Calculations on CuPtSc (space group I4mm) with BEEF-vdW (remark: doubtful: it includes the strain energy of another functional's geometry) yield a ΔHf of -0.73 eV/atom.
Calculations on Mo₃Ti(010) surface (space group Cmmm) (11.2 Å film) with HSEsol yield a WF of 4.65 eV.
With r²SCAN+rVV10, we obtain for CuPtCo(110) surface (space group P4mm) (3.8 Å film) a theoretical VBM–CBM gap of 0.00 eV.
Calculations on Ga₄Zn₃Mg₂(110) surface (space group Fmmm) (4.4 Å film) with HISS (remark: doubtful: the cells may differ in a second way, such as a distortion that only some of them made, so their differences needn't come from the stated change) yield a density of electronic states g(E) within roughly 0.2 eV on either side of the Fermi level of 0.218 states/eV per atom.
With HSE06 hybrid DFT, we obtain for the (001) surface of Hf6MnZn5 (space group Immm) (20.5 Å film) a density of electronic states g(E) within roughly 0.2 eV on either side of the Fermi level of 0.467 states/eV per atom.
Calculations on a (0001) film of Mn2Ga2Si (about 10 Å thick (on the ordered crystal's own axes)) with r2SCAN meta-GGA yield a WF of 4.40 eV.
With r2SCAN meta-GGA, we obtain for the (100) surface of MgCu5 (space group C2/m) (11.6 Å film) a WF of 4.32 eV.
With r2SCAN meta-GGA, we obtain for RhMn₄Ta₅(110) surface (space group P4/mmm) (8.5 Å film) a theoretical VBM–CBM gap of 0.00 eV.
With GAM, we obtain for a neutral Ga vacancy (site 2 of 5) in InGa5AlAs7 (space group R3m) (42-atom cell) (remark: doubtful: the moment doesn't fit the electron count, so bands are partly filled on this k-mesh) a theoretical HOMO-LUMO gap of 0.000 eV.
Calculations on bromine incorporated on the sulfur sublattice in B3 BeS (3.7% Br) with PBE0 (remark: doubtful) yield a net spin magnetic moment per cell of 0.000 Bohr magnetons and a maximum spin magnetic moment on a single atom of 0.000 Bohr magnetons.
With DFT-LDA, we obtain for SnPbO₃(100) surface (space group C2/m) (12.5 Å film) (remark: doubtful: it includes the strain energy of another functional's geometry) a surface energy γ of 0.45 J/m^2.
Calculations on copper incorporated on the chromium sublattice in IrCr₂ (space group Fd3̄m) (1 in 16) with HSE06 hybrid DFT (remark: doubtful: it includes the strain energy of another functional's geometry) yield a substitution energy E_sub of 0.64 eV.
Calculations on silver incorporated on the strontium sublattice in CuSrO₂ (space group Cmcm) (1 in 8) with r2SCAN meta-GGA yield an a of 3.583 Å, a cell parameter along the b axis of 16.18 Å, a lattice parameter c of 3.882 Å, a mean dopant–neighbour distance over the 7 closest atoms of 2.661 Å and a ΔV/V (per-atom volumes) of -1.282 %.
Calculations on titanium incorporated on the manganese sublattice in CuMnZr₂ (space group P4/mmm) (1 in 8) with r2SCAN meta-GGA yield a density of electronic states g(E) within roughly 0.4 eV on either side of the Fermi level of 0.841 states/eV per atom, a spin polarization near EF of 2.30 %, a net spin magnetic moment per cell of 2.107 Bohr magnetons and a maximum spin magnetic moment on a single atom of 1.450 Bohr magnetons.
With HSE06 hybrid DFT, we obtain for a neutral vacancy on the strontium sublattice in Sr₃SbBr₃ (space group Pm3̄m) (28-atom cell) a theoretical max. energy gap near EF of 2.215 eV.
With v2-sregTM, we obtain for Sn₂Ga₃PtCa₃ (space group P6̄2m) a density of electronic states g(E) within roughly 0.2 eV on either side of the Fermi level of 0.309 states/eV per atom.